First-principles data

When an In atom (bonded to 5 O; 2.74 Å from the defect) at interstitial H (charge -1; as a hydroxyl; nearest metals In at 2.7 Å, In at 2.8 Å, In at 2.8 Å, Ga at 2.8 Å and Ga at 2.9 Å) in amorphous InGaZnO4 of low density (4.75 g/cm³) is calculated with r²SCAN (remark: not checked against measurements; a learned potential made the glass; it may ionize in a larger cell; metals trap two of the electrons, and in HSE06 such forms are almost never as stable as charge +1; includes a lasting rearrangement of the glass; without the cell's charged background, about 0.2 eV higher per unit of positive charge; with the core hole its sign may differ), the initial-state In 1s binding-energy shift (relative to its element's mean in the defect-free film) is 0.69 eV and the initial-state In 1s binding-energy shift (relative to the same atom without the defect) is 0.44 eV.